Calculated properties

amorphous In-Ga-Zn oxide (In:Ga:Zn = 1:3:6), Ga atom (neighbours O at 1.79, 1.83, 1.89 and 1.93 Å; nearest metal Zn at 3.16 Å; 2.5 Å from the defect) at interstitial H (charge +1; as a hydroxyl; nearest metals Ga at 2.5 Å, Zn at 2.6 Å, In at 3.0 Å, Zn at 3.0 Å and Zn at 3.1 Å); LAK on r²SCAN geometries (remark: such values missed their lab check; a learned potential made the glass); ⁷¹Ga quadrupolar coupling constant C_Q: 17.2 MHz; EFG asymmetry parameter η: 0.60
CoCp2 adsorbed on Al/Co-terminated CoAl(110); RPBE//rev-vdW-DF2 (remark: the same calculation in rev-vdW-DF2 missed its lab check; the program warned about an electronic state); Ead (negative = bound): 0.12 eV
the reaction N2O* → NO* + N* on Ru(0001) precovered with 1.3 cod per nm², 1.59 nm² cell, cod: 1,5-cyclooctadiene; harmonic transition-state theory on r²SCAN+rVV10//rev-vdW-DF2 (remark: the same calculation in rev-vdW-DF2 missed its lab check on clean surfaces' barriers); decadic logarithm of the forward rate coefficient in s⁻¹ at 200 °C: 11.5; decadic logarithm of the forward rate coefficient in s⁻¹ at 300 °C: 11.7; decadic logarithm of the forward rate coefficient in s⁻¹ at 400 °C: 11.9; log10(k_rev/s⁻¹) at 300 °C, per site at unit coverages: -7.8; log10 of the reactive uptake coefficient at 300 °C, excluding site blocking by the layer: 0.0
SrTiO3 in the perovskite structure with 1 Ba and 1 Zr substituting for Sr and Ti, respectively, per 8 f.u., one quasi-random cell, stress-free, space group R3; HSE06 on r²SCAN+rVV10 geometries (remark: not checked against measurements); computed bandgap: 3.78 eV